Computed values

Formula; Symmetry; System; Method; Remark; Result
AgCuGa2Te3S; Cm, No. 8; -; r²SCAN; -; "lattice constant a 8.451 Å; lattice constant b 8.274 Å; lattice constant c 7.327 Å; density 5.697 g/cm³; mean distance to the nearest neighbour 2.439 Å; β of the conventional cell 124.3 °"
Al6P3As2Sb; P3m1, No. 156; -; GGA-PBEsol; -; elastic Debye temperature 405.3 K
Pb2Si2CGe3; Cm, No. 8; -; LAK; -; density of states within about 0.4 eV of the Fermi level 0.119 states/eV per atom
BaSrAuAg; F-43m, No. 216; -; PET-OMat-S (machine-learned potential); -; "shear modulus (Hill average) 10.92 GPa; Young's modulus (Hill average) 29.04 GPa; elastic constant C11 44.36 GPa; elastic constant C12 20.42 GPa; elastic constant C44 10.27 GPa; Poisson's ratio (Hill average) 0.330"
SrAlInSnO6; R3; -2% biaxial strain in the (11-20) plane; r²SCAN; -; "energy relative to the unstrained cell 7.921 meV/atom; mean in-plane stress, positive in tension -4.526 GPa"
MgZr3N; Pmmm, No. 47; under uniaxial strain of -1.2% in the [100] direction; PET-OMAD-S (machine-learned potential); -; lowest optical phonon at the zone centre (negative if imaginary) 134.1 cm⁻¹
TaRu3Si2; P4/mmm, No. 123; -; PET-OMat-S (machine-learned potential); -; "shear modulus (Hill average) 91.39 GPa; Young's modulus (Hill average) 243.4 GPa; elastic constant C11 413.2 GPa; elastic constant C12 140.6 GPa; elastic constant C13 174.6 GPa; elastic constant C33 364.6 GPa"
K5H4Cl; Immm, No. 71; in the Rb5H4Cl lattice; HSE; -; calculated band gap 4.36 eV
Zn3CoN; P4/mmm, No. 123; -; GGA-PBEsol; doubtful: the cell and its end members may not have kept one structure; energy of mixing from Co4N and Zn4N in the Pm-3m structure -53.37 meV/atom
In2Ga2Sb3As; P3m1; +1.5% biaxial strain in the (0001) plane; GGA-PBEsol; -; lowest optical phonon at the zone centre (negative if imaginary) 29.74 cm⁻¹
SrLa2TiO6; R-3, No. 148; in the CaLa2TiO6 lattice; r2SCANh; -; calculated band gap 4.74 eV
GaAlSb2; P21/m; -; r2SCAN-L; -; mean electron mass 0.20 m_e